DFT results

DFT (r2SCAN) run on WSi2 (I4/mmm), glide by [100] on the (011) slip plane, between atomic planes 1.00 Å apart, under 3% tensile strain along the plane's normal, counting the work against that constant stress (remark: not checked against measurements) finished: unstable stacking energy, atoms relaxed only perpendicular to the fault plane = 1547 mJ/m², fraction of the full slip at which the generalized stacking fault energy peaks, relaxed only along the normal = 0.5, τ_max (relaxed only along the normal) = 19.06 GPa
B2GP-PLYP-D3(BJ)//ωB97X-D3(BJ) run on H⁺ fragment ion production via e⁻ + C2H5I → CH3CHI + H⁺ + 2e⁻ in the gas phase, parent molecule: iodoethane (remark: this method's mean absolute error is over its lab check's limit) finished: Eth (thermochemical, 0 K) = 17.67 eV
hybrid DFT (HSE06) run on 4H-SiC, Cu_{Si}, 4H polytype, charge +1, spin 1, on the hexagonal site of Si, about C1 symmetry, nucleus: C with 3 Si at 1.87 to 1.90 Å and 1 Cu at 2.00 Å, 3.3 Å from the atom with the most spin finished: ¹³C hyperfine tensor eigenvalue with the smallest absolute value = 3.72 MHz, principal ¹³C hyperfine coupling constant of intermediate magnitude = 7.31 MHz, ¹³C hyperfine principal value Azz (largest in magnitude) = 42.6 MHz, core spin-polarisation contribution to the ¹³C Fermi contact term = -14.9 MHz
r²SCAN+rVV10 run on polar orthorhombic (Pca21) HfO2 with Sr on 3.12% of the cation sites and compensating vacancies on 1.56% of the O sites, (001) film at -1% biaxial strain, one quasi-random Hf31SrO63 cell finished: average Born effective charge of Sr = 2.67 e, average Born effective charge of Hf = 5.17 e, average Born effective charge of O = -2.59 e
r²SCAN+rVV10 run on SiO2(101) (α-cristobalite) with 4.9 F nm⁻², ligand transfer F* + Hhfac → hfac* + HF, which hands hfac to a top Si atom (originally bonded to 3 O and 1 F), 1.63 nm² cell finished: r(O-Si) at the TS, bond formed = 1.72 Å, r(H-F) at the TS, bond formed = 1.12 Å, r(H-O) at the TS, bond broken = 1.21 Å, r(F-Si) at the TS, bond broken = 2.00 Å, lower-bound estimate of the imaginary harmonic frequency at the transition state = 162 cm-1
ωB97M-V//r²SCAN+rVV10 with a CCSD(T) cluster correction run on Si(111) whose top-layer Si atoms each carry one H, etch step (*Si)GeHF2 → *SiF + GeHF(g) (GeHF leaving), 1.15 nm² cell (remark: r2SCAN+rVV10 missed its lab check on barriers) finished: E_act = 1.47 eV
ωB97M-V/SMD//B3LYP-D4 run on the aqueous cleavage of the Ga-P bond of Ga(OH)2(H2O)-PH2 (a cluster model of GaP) by HCl, 3 further explicit waters, etchant at 1 mol/L, its parts already together, a path on which the metal first binds the new group (remark: this method missed its lab check; the vibrations don't confirm a saddle; includes the metal's uptake of water; the metal may hold too few waters) finished: ΔG of TS1 for Ga-Cl bond formation at 25 °C with respect to the separate reactants = -13.4 kJ/mol
PBEsol ΔSCF on r²SCAN+rVV10 geometries run on bare ZrN(100), surface Zr atom (bonded to 5 N; 0.1 Å below the surface's top heavy atom; one of 13 alike) (remark: its lab check passed, but had no case like this; its calibration, in a metal, may not carry over) finished: Zr 3d5/2 binding energy (referenced to the Fermi level, calibrated to one measured line) = 179.75 eV
harmonic transition-state theory on r²SCAN+rVV10//rev-vdW-DF2 run on the reaction CO* → C* + O* on Al-terminated Al3Ta(110) (remark: the same calculation in rev-vdW-DF2 missed its lab check on barriers) finished: lg(k_fwd/s⁻¹) at 200 °C = 3.4, lg(k_fwd/s⁻¹) at 300 °C = 4.9, lg(k_fwd/s⁻¹) at 400 °C = 5.9, 300 °C reverse rate constant per site at unit coverages, log10(k/s⁻¹) = -1.8, log10 of the fraction of gas-phase collisions with the surface that lead to reaction at 300 °C = -3.2
r²SCAN+rVV10 run on monoclinic P21/c HfO2 with 9.38% cation-site Be doping and 4.69% of O sites vacant for charge compensation, stress-free, one quasi-random Hf29Be3O61 cell (remark: not checked against measurements) finished: shortest edge length of the pseudo-cubic unit cell = 5.099 Å, intermediate axis length of the pseudocubic unit cell = 5.144 Å, largest pseudocubic lattice parameter = 5.277 Å
HSE06 on r²SCAN geometries run on amorphous In-Ga-Zn oxide (In:Ga:Zn = 1:2:1), In atom (bonded to 5 O; 3.21 Å from the defect) at interstitial H (charge +1; as a hydroxyl; nearest metals Zn at 2.3 Å, Ga at 2.5 Å, In at 2.7 Å, Zn at 2.8 Å and Ga at 3.0 Å) (remark: such values missed their lab check, which had only other elements; a learned potential made the glass; includes a lasting rearrangement of the glass; the sign means little, as η is near 1) finished: ¹¹⁵In C_Q = -185 MHz
transition-state theory on rev-vdW-DF2//r²SCAN+rVV10 run on bare TiN(100), 2,2,6,6-tetramethyl-3,5-heptanedione (enol) adsorbed, 1.78 nm² cell (remark: not checked against measurements) finished: activation energy for molecular desorption from the Arrhenius equation at 250 °C = 1.78 eV, log10 of the rate constant for non-dissociative desorption in s⁻¹ at 150 °C = -1.5, log10 of the rate constant for non-dissociative desorption in s⁻¹ at 250 °C = 2.6, log10 of the rate constant for non-dissociative desorption in s⁻¹ at 350 °C = 5.3, log10 of the rate constant for non-dissociative desorption in s⁻¹ at 450 °C = 7.2